Task: estimate the r²SCAN with HSE06 band edges result for Mn on the Y site in monoclinic SrYF5 [C2/c, monoclinic].
Answer: PL FWHM (300 K, electron capture, initial charge 0) 1.05 eV

Q: What does r²SCAN with HSE06 band edges give for Co on the Nb site in T-yttrium orthoniobate (remark: further charges may be stable)?
A: The PL FWHM (300 K, electron capture, initial charge -1) is 0.62 eV.

Task: estimate the r²SCAN with HSE06 band edges result for F on O's site in TiSn7O16 [Immm] (site 8l at 0 0.19 0.12) (remark: further charges may be stable).
Answer: full width at half maximum of the emission band at room temperature for hole capture at charge 0 0.62 eV

Q: What does r²SCAN+rVV10 with HSE06 band edges give for a vacancy on the P sublattice in monoclinic MgPSeS2 [C2/m, monoclinic]?
A: The full width at half maximum of the emission band at room temperature for hole capture at charge -1 is 0.52 eV.

Q: What does r²SCAN+rVV10 with HSE06 band edges give for Br on Se's site in DyPSe3S [P-1] (site 2i at 0.43 0.26 0.38)?
A: The full width at half maximum of the emission band at room temperature for hole capture at charge 0 is 0.44 eV.

Q: What does r²SCAN with HSE06 band edges give for C on the As site in monoclinic Ti2Rh2SbAs [Pm, monoclinic] (site 1a: 0.25 0 0.24) (remark: further charges may be stable)?
A: The PL FWHM (300 K, electron capture, initial charge 0) is 0.34 eV.

Q: What does r²SCAN with HSE06 band edges give for Mn on Ga's site in GaAlN2 [I-42d]?
A: The full width at half maximum of the emission band at room temperature for hole capture at charge -1 is 0.52 eV.

Q: What does r²SCAN with HSE06 band edges give for Ni on Li's site in K2LiGaF6 [Fm-3m] (remark: further charges may be stable)?
A: The full width at half maximum of the emission band at room temperature for hole capture at charge 0 is 0.80 eV.

Q: What does HSE06 give for a Zn-on-S antisite defect in 4H-zinc monosulfide (site 2a: 0 0 0.19) (remark: further charges may be stable)?
A: The full width at half maximum of the emission band at room temperature for hole capture at charge +1 is 0.45 eV.

Task: estimate the r²SCAN with HSE06 band edges result for Si vacancy in BeZnSi2P4 [I-4] (site 2b at 0 0 0.5) (remark: further charges may be stable).
Answer: PL FWHM (300 K, electron capture, initial charge +1) 0.40 eV

Q: What does r²SCAN+rVV10 with HSE06 band edges give for a vacancy on the Cd sublattice in tetragonal CdZnSe2 [P-4m2, tetragonal] (remark: further charges may be stable)?
A: The PL FWHM (300 K, electron capture, initial charge -1) is 0.36 eV.

Task: estimate the r²SCAN with HSE06 band edges result for a vacancy on the Ba sublattice in monoclinic dibarium magnesium disilicate [C2/c, monoclinic] (remark: further charges may be stable).
Answer: PL FWHM (300 K, electron capture, initial charge -1) 0.76 eV

Q: What does r²SCAN+rVV10 with HSE06 band edges give for C on the As site in orthorhombic Sr3As4 [Fdd2, orthorhombic] (at (0.09, 0.5, 0.0) on the 16b Wyckoff position)?
A: The full width at half maximum of the emission band at room temperature for hole capture at charge -1 is 0.33 eV.

Task: estimate the r²SCAN with HSE06 band edges result for a vacancy on the O sublattice in triclinic diniobium pentoxide [P1, triclinic] (site 1a: 0.86 0.31 0.41) (remark: further charges may be stable).
Answer: full width at half maximum of the emission band at room temperature for hole capture at charge +1 0.66 eV

Q: What does r²SCAN+rVV10 with HSE06 band edges give for Te on the Sb site in rhombohedral antimony(III) iodide [R-3, rhombohedral]?
A: The full width at half maximum of the emission band at room temperature for hole capture at charge -1 is 0.35 eV.

Task: estimate the r²SCAN with HSE06 band edges result for a vacancy on the Se sublattice in monoclinic Mg6SeS5 [C2/m, monoclinic].
Answer: full width at half maximum of the emission band at room temperature for hole capture at charge +1 0.54 eV